Simulation summary

| Compound | Symmetry | Case | Method | Remark | σp (direct multiphonon, 300 K, q = -1) [cm²] | σp (direct multiphonon, 150 K, q = -1) [cm²] | σp (direct multiphonon, 450 K, q = -1) [cm²] | Cp (300 K, direct multiphonon capture, defect charge q = -1 before capture) [cm³/s] | Ea(σp) near 300 K, q = -1 before capture [eV] |
|---|---|---|---|---|---|---|---|---|---|
| hexagonal lanthanum oxide | P-3m1, No. 164 | substitutional tin impurity at the lanthanum site, total magnetic moment 1 μB for q = 0 and 0 μB for q = -1 | HSE06 + one-dimensional multiphonon theory | one charge is never the lowest (negative U); the host also self-traps holes; other routes probably dominate; such values missed their lab check badly, and real capture can be far faster | 1.9e-18 | 2.1e-19 | 1.5e-17 | 1.5e-11 | 0.12 |